[r2SCAN+D4] rock salt mercury telluride: E_hull (compound itself excluded from the hull) = 120 meV per atom
[HSEsol] RbLiAl2Se4 (space group Cc, monoclinic): E_hull (compound itself excluded from the hull) = 47 meV per atom
[DFT-r2SCAN] CaPd6Al (space group P4/mmm, tetragonal): E_hull (compound itself excluded from the hull) = 76 meV per atom, electronic DOS g(E_F) = 0.51 per eV per atom
[DFT-PBE] CsCuMgSe2 (space group I-4m2): E_hull (compound itself excluded from the hull) = -42 meV per atom
[DFT-r2SCAN] AcBiTe (space group Pnma): E_hull (compound itself excluded from the hull) = -82 meV per atom, electronic DOS g(E_F) = 0.01 per eV per atom
[r2SCAN+rVV10] Si2O3(OH)2·3H2O (space group P1, triclinic): E_hull (compound itself excluded from the hull) = 28 meV per atom
[r2SCAN+rVV10] MnSnO3(OH) (space group Cc, monoclinic): E_hull (compound itself excluded from the hull) = 40 meV per atom
[DFT-r2SCAN] MgCoGa (space group Pnma, orthorhombic): E_hull (compound itself excluded from the hull) = 134 meV per atom, electronic DOS g(E_F) = 0.52 per eV per atom
[DFT-r2SCAN] W11B4P4 (space group P-4m2, tetragonal): E_hull (compound itself excluded from the hull) = 102 meV per atom, cohesive energy = 6.87 eV/atom, electronic DOS g(E_F) = 0.45 per eV per atom
[r2SCAN+D4] silver hexathiohypodiphosphate (Ag2PS3) (space group P-1, triclinic): E_hull (compound itself excluded from the hull) = 23 meV per atom
[r2SCAN+D4] LiIrH8 (space group I-4): E_hull (compound itself excluded from the hull) = 43 meV per atom
[DFT-r2SCAN] Mg3SiS4Br2 (space group P21): E_hull (compound itself excluded from the hull) = 27 meV per atom
[r2SCAN+U] NiFeF6 (space group P4/m, tetragonal): E_hull (compound itself excluded from the hull) = 39 meV per atom
[DFT-r2SCAN] Cs2Cr7O16 (space group P-42m, tetragonal): E_hull (compound itself excluded from the hull) = 45 meV per atom
[DFT-r2SCAN] Mn3AuN (space group Pm-3m): E_hull (compound itself excluded from the hull) = -39 meV per atom, electronic DOS g(E_F) = 0.27 per eV per atom
[DFT-r2SCAN] HfMnSi (space group P-62m): E_hull (compound itself excluded from the hull) = 5 meV per atom, electronic DOS g(E_F) = 0.35 per eV per atom
[r2SCAN+D4] S2O7I6Cl4 (space group P1, triclinic): E_hull (compound itself excluded from the hull) = 27 meV per atom
[r2SCAN+U] manganese(III) fluoride (MnF3) (space group C2/c, monoclinic): E_hull (compound itself excluded from the hull) = -82 meV per atom
[r2SCAN+U] MnReO4 (space group C2/m, monoclinic): E_hull (compound itself excluded from the hull) = -7 meV per atom
[DFT-r2SCAN] Mo6ReMn (space group I4/mmm, tetragonal): E_hull (compound itself excluded from the hull) = 41 meV per atom
[DFT-r2SCAN] Mg5Rh2Pt (space group P4/mmm, tetragonal): E_hull (compound itself excluded from the hull) = 39 meV per atom, electronic DOS g(E_F) = 0.36 per eV per atom
[r2SCAN+rVV10] AgRhP2Se6 (space group P2/c, monoclinic): E_hull (compound itself excluded from the hull) = -1 meV per atom
[DFT-PBE] Ti7Rh (space group C2/m, monoclinic): E_hull (compound itself excluded from the hull) = 20 meV per atom
[r2SCAN+rVV10] NaLiZr2S5 (space group C2/m, monoclinic): E_hull (compound itself excluded from the hull) = 63 meV per atom
[DFT-r2SCAN] Y2Os2Al2B (space group I4/mmm, tetragonal): E_hull (compound itself excluded from the hull) = 24 meV per atom
[r2SCAN+U+rVV10] TlNiCl3 (space group Pm-3m, cubic): E_hull (compound itself excluded from the hull) = 34 meV per atom
[r2SCAN+U] Ni9O10 (space group C2/m, monoclinic): E_hull (compound itself excluded from the hull) = 38 meV per atom
[r2SCAN+rVV10] Rb2Ba2Te3 (space group I213): E_hull (compound itself excluded from the hull) = 38 meV per atom
[r2SCAN+rVV10] SrOsSi (space group P4/nmm): E_hull (compound itself excluded from the hull) = 28 meV per atom, electronic DOS g(E_F) = 0.35 per eV per atom
[DFT-r2SCAN] K2MnO2 (space group Immm, orthorhombic): E_hull (compound itself excluded from the hull) = 53 meV per atom
[DFT-r2SCAN] RaSrLuTaO6 (space group I-4, tetragonal): E_hull (compound itself excluded from the hull) = 26 meV per atom
[DFT-r2SCAN] KTeO3 (space group Ima2, orthorhombic): E_hull (compound itself excluded from the hull) = 24 meV per atom